Calculated properties

* orthorhombic zinc silicon nitride (#33), antimony at the nitrogen position (site 2 of 2), 1 out of 16: vdW-DF-cx (remark: doubtful: it includes the strain energy of another functional's geometry) substitution energy 7.33 eV
* AgAuAl₂O₄ (#187), neutral antisite silver on the aluminum sublattice, 32-site supercell, all Δμ = 0 relative to the elemental phases: SevenNet-l3i5+D3(BJ) (machine-learned potential) formation energy E_f 9.14 eV